Calculations on Na₅TaO₅ (space group C2/c) with r2SCAN+rVV10 yield a shear modulus of 32 GPa and a Young's modulus of 81 GPa.

Calculations on Y2SeS (space group R-3m) with GGA-PBE yield a shear modulus of 38 GPa and a Young's modulus of 98 GPa.

With r²SCAN, we obtain for V6RuSi (space group Pm-3) a shear modulus of 99.1 GPa and a Young's modulus of 259 GPa.

Calculations on Eu₂IBrF₂ (space group Pmma) with r2SCAN+rVV10 yield a shear modulus of 16 GPa and a Young's modulus of 40 GPa.

With GGA-PBE, we obtain for TaAs (space group I41md) a shear modulus of 95.8 GPa and a Young's modulus of 243 GPa.

With r²SCAN, we obtain for Ni₄SnGe₂Si (space group Pm) a shear modulus of 59 GPa and a Young's modulus of 155 GPa.

With GGA-PBE, we obtain for NdOs₂B₂ (space group Fddd) a shear modulus of 61 GPa and a Young's modulus of 166 GPa.

With r²SCAN, we obtain for LaIrGe (space group Pnma) (no spin) a shear modulus of 57 GPa and a Young's modulus of 146 GPa.

Calculations on Li₄PtHgGe₂ (space group R3m) with r²SCAN yield a shear modulus of 33 GPa and a Young's modulus of 86 GPa.

With r²SCAN, we obtain for ThZrC₂ (space group I4₁/amd) (ISPIN = 1) a shear modulus of 87 GPa and a Young's modulus of 223 GPa.

With r²SCAN, we obtain for GdRu₃B₂ (space group P6/mmm) a shear modulus of 99.9 GPa and a Young's modulus of 262 GPa.

Calculations on Fe₃Sb₂S₄ (space group P2₁/c) with GGA-PBE yield a shear modulus of 84 GPa and a Young's modulus of 202 GPa.

With r2SCAN+rVV10, we obtain for TlMnCrO4 (space group P21/m) a shear modulus of 34 GPa and a Young's modulus of 89 GPa.

Calculations on LiCaP (space group P6₃/mmc) with r²SCAN yield a shear modulus of 45 GPa and a Young's modulus of 106 GPa.

With r²SCAN, we obtain for Cr₂SiB₂ (space group P6₃/mmc) a shear modulus of 131 GPa and a Young's modulus of 326 GPa.

With r²SCAN, we obtain for LiAl3O2N2 (space group P-3m1) a shear modulus of 100 GPa and a Young's modulus of 248 GPa.

With r2SCAN+rVV10, we obtain for AgPbI₃ (space group R3̄) a shear modulus of 7 GPa and a Young's modulus of 19 GPa.

Calculations on ScMg₅Au₄ (space group R3̄m) with r²SCAN yield a shear modulus of 30 GPa and a Young's modulus of 79 GPa.

Calculations on GdBe2Si2 (space group I4/mmm) with r²SCAN yield a shear modulus of 36 GPa and a Young's modulus of 96 GPa.

With r²SCAN, we obtain for Y2NiAl4Si2 (space group I4/mmm) a shear modulus of 71 GPa and a Young's modulus of 172 GPa.

With r2SCAN+rVV10, we obtain for TlAgAsTe₂ (space group P2₁/c) a shear modulus of 10 GPa and a Young's modulus of 26 GPa.

With r2SCAN+rVV10, we obtain for Cs₂Li₂TiSe₄ (space group P4₂/mcm) a shear modulus of 12.7 GPa and a Young's modulus of 31.7 GPa.

Calculations on Ta3Ru2IrB3 (space group Pmma) with GGA-PBE yield a shear modulus of 140.4 GPa and a Young's modulus of 363 GPa.

With r²SCAN, we obtain for YAl₂Si₂ (space group P3̄m1) a shear modulus of 46 GPa and a Young's modulus of 117 GPa.

Calculations on ScTiIn2 (space group P4/mmm) with r²SCAN yield a shear modulus of 54 GPa and a Young's modulus of 133 GPa.

Calculations on Tl2Cd3Se4 (space group Pnma) with r2SCAN+rVV10 yield a shear modulus of 13.1 GPa and a Young's modulus of 34.6 GPa.

With r²SCAN, we obtain for ScMoGe (space group I4/mmm) a shear modulus of 42 GPa and a Young's modulus of 114 GPa.

With r²SCAN, we obtain for LaNiSb (space group P6₃/mmc) a shear modulus of 34 GPa and a Young's modulus of 91 GPa.

With GGA-PBE, we obtain for Lu2Hf2S3 (space group P-3m1) (no spin) a shear modulus of 47 GPa and a Young's modulus of 122 GPa.

Calculations on TiV2C3 (space group P-3m1) with r²SCAN yield a shear modulus of 219 GPa and a Young's modulus of 529 GPa.

With r2SCAN+rVV10, we obtain for corrosive sublimate (space group Pnma) a shear modulus of 5 GPa and a Young's modulus of 14 GPa.

Calculations on TiMoB2 (space group Pmc21) with r²SCAN yield a shear modulus of 224 GPa and a Young's modulus of 528 GPa.